DFT results

a-InGaZnO₄, O atom (neighbours Ga at 1.93 Å (which has 4 O), Zn at 1.94 Å (4 O), Ga at 2.16 Å (4 O), In at 2.17 Å (5 O); 2.1 Å from the defect) at an O vacancy (charge +1; the missing O was bonded to 1 Ga and 2 Zn; nearest metals Zn at 1.8 Å, Ga at 1.8 Å, Zn at 2.3 Å, Zn at 2.6 Å and Zn at 3.2 Å) by r²SCAN (remark: not checked against measurements; a learned potential made the glass; it may ionize in a larger cell; this form is never the stable one in HSE06) → ¹⁷O Fermi contact term -63.0 MHz, smallest-magnitude ¹⁷O A-tensor principal component -53.8 MHz, principal ¹⁷O hyperfine coupling constant of intermediate magnitude -54.0 MHz, ¹⁷O hyperfine coupling Azz (largest-magnitude principal value) -81.1 MHz